{"formula": "HfO2", "sg": "Pca21", "case": "N on O's site next to Sc on Hf's site, in its lowest form at each charge", "xc": "r2SCAN", "remark": "the supercell may bias an open shell's anisotropy; not checked against measurements", "minimum principal component of the elastic dipole tensor, charge state +1, Fermi level at the valence band maximum (positive for expansion) [eV]": -0.1, "median eigenvalue of P_ij for q = +1 and E_F = E_v (positive = lattice expansion) [eV]": 6.6, "largest elastic dipole eigenvalue at charge +1, Fermi energy at the valence-band maximum (positive if the lattice expands) [eV]": 12.5}
{"formula": "4H-SiC", "case": "silicon-site germanium adjacent to carbon-site oxygen, in its lowest form at each charge", "xc": "DD-r²SCAN", "remark": "not checked against measurements", "minimum principal component of the elastic dipole tensor, charge state +2, Fermi level at the valence band maximum (positive for expansion) [eV]": -2.3, "median eigenvalue of P_ij for q = +2 and E_F = E_v (positive = lattice expansion) [eV]": 4.4, "largest elastic dipole eigenvalue at charge +2, Fermi energy at the valence-band maximum (positive if the lattice expands) [eV]": 4.4}